Calculated properties

crystal  method  remark  result
melt-quenched amorphous Al$_{0.64}$Sr$_{0.22}$Hf$_{0.07}$Si$_{0.07}$O$_{1.46}$  r²SCAN with HSE06's shift  a learned potential made the glass  theoretical optical band gap (Tauc) 5.75 eV; refractive index (633 nm) 1.691
melt-quenched amorphous Hf$_{0.5}$Lu$_{0.39}$Si$_{0.11}$O$_{x}$N$_{y}$ (N/(N+O) = 0.13)  r²SCAN with HSE06's shift  a learned potential made the glass  theoretical optical band gap (Tauc) 4.23 eV; refractive index (633 nm) 2.096
melt-quenched amorphous Si$_{0.67}$B$_{0.17}$Zn$_{0.16}$O$_{1.755}$  r²SCAN with HSE06's shift  a learned potential made the glass  theoretical optical band gap (Tauc) 5.72 eV; refractive index (633 nm) 1.504
melt-quenched amorphous Al$_{0.5}$Hf$_{0.33}$Y$_{0.17}$O$_{1.665}$  r²SCAN with HSE06's shift  a learned potential made the glass  theoretical optical band gap (Tauc) 5.68 eV; refractive index (633 nm) 1.895
melt-quenched amorphous Si$_{0.69}$Ca$_{0.18}$P$_{0.13}$O$_{1.885}$  r²SCAN with HSE06's shift  a learned potential made the glass  theoretical optical band gap (Tauc) 7.16 eV; refractive index (633 nm) 1.527
Al0.71Si0.24Hf0.05Ox glass  r²SCAN with HSE06's shift  a learned potential made the glass  theoretical optical band gap (Tauc) 5.98 eV; refractive index (633 nm) 1.647
melt-quenched amorphous Hf$_{0.91}$Si$_{0.09}$O$_{2}$  r²SCAN with HSE06's shift  a learned potential made the glass  theoretical optical band gap (Tauc) 5.61 eV; refractive index (633 nm) 2.037
melt-quenched amorphous Ge$_{24}$S$_{30}$Se$_{46}$  r²SCAN with HSE06's shift  a learned potential made the glass; this method failed a lab check: Tauc gap, between like materials  theoretical optical band gap (Tauc) 1.97 eV